r2SCAN on HSE06 geometries run on hexagonal gallium nitride, Si–N defect pair (Si_Ga–N_i), charge +1, spin 1/2, about Cs symmetry, nucleus: Ga with 4 N at 1.91 to 1.94 Å, 2.6 Å from the atom with the most spin finished: quadrupole coupling eQVzz/h of ⁶⁹Ga = 32.7 MHz, net spin on the atom (in its Voronoi cell) = 0.024 electrons
PBEsol on HSE06 geometries run on beta-gallium(III) oxide (C2/m), Mo atom occupying a Ga lattice site, charge +2, spin 1/2, on the Ga site with 6 O at a mean 2.00 Å, about Cs symmetry, nucleus: Ga with 4 O at 1.81 to 1.94 Å, 3.38 Å from the atom with the most spin finished: quadrupole coupling eQVzz/h of ⁶⁹Ga = 31.4 MHz, net spin on the atom (in its Voronoi cell) = 0.001 electrons
DFT-HSE06 run on monoclinic ZrO2 (P21/c), Al on Zr's site next to Ga on Zr's site, charge -1, spin 1/2, about C1 symmetry, nucleus: Ga with 4 O at 1.91 to 1.93 Å, part of the defect, 2.69 Å from the atom with the most spin (remark: this charge is never the stable one) finished: quadrupole coupling eQVzz/h of ⁶⁹Ga = 33.7 MHz, field-gradient asymmetry η = 0.40, net spin on the atom (in its Voronoi cell) = -0.003 electrons, net s spin on the atom (in its PAW sphere) = -0.002 electrons, net p spin on the atom (in its PAW sphere) = -0.004 electrons
DD-PBE0 on HSE06 geometries run on HfZrO4 (HZO) (Pc), F–Ga defect pair (F_O–Ga_Hf), polar orthorhombic phase, Hf and Zr in alternate (001) planes, charge +1, spin 1/2, on the O site with 2 Hf and 1 Zr at a mean 2.11 Å, about C1 symmetry, nucleus: Ga with 5 O at 1.89 to 2.05 Å, part of the defect, 2.02 Å from the atom with the most spin (remark: a lower, rearranged state exists) finished: quadrupole coupling eQVzz/h of ⁶⁹Ga = -15.6 MHz, net spin on the atom (in its Voronoi cell) = -0.009 electrons
r2SCAN on HSE06 geometries run on InGaZnO4 (P2/m), W on Ga's site, Ga and Zn ordered in rows, charge +1, spin 1, about Cs symmetry, nucleus: Ga with 5 O at 1.86 to 2.17 Å, 3.36 Å from the atom with the most spin, mean of 2 alike (remark: the sign means little, as η is near 1) finished: quadrupole coupling eQVzz/h of ⁶⁹Ga = -13.6 MHz